Computed values

compound, symmetry, system, method, remark, result
PbBi3Fe3TiO12, "P1, triclinic", -, r2SCAN, not the ground state, unit-cell parameter a 5.353 Å; lattice parameter b 6.061 Å; cell parameter along the c axis 9.568 Å
CdHg6SeTe6, "Imm2, orthorhombic", -, Stillinger-Weber (force field), -, isotropic shear modulus μ (Hill approximation) 15.80 GPa; Young's modulus E in the Hill approximation 42.30 GPa; ν_VRH 0.338; longitudinal acoustic velocity (polycrystalline average) 2.879 km s⁻¹; S-wave velocity of the polycrystalline material 1.423 km s⁻¹; θD from elastic constants 148.5 K
Ti5Ru6Al intermetallic, "Immm, orthorhombic", "H_i^{0} defect, relative to the pure elements, supercell of 24 atoms", MS-PBEl, doubtful: it includes the strain energy of another functional's geometry, formation enthalpy 0.4 eV
TiAgIn, C2/m, "(001) surface, 9.6 Å film", r2SCAN, doubtful: a label or description may not fit the structure that was computed, net magnetic moment μ 0.5 μB/atom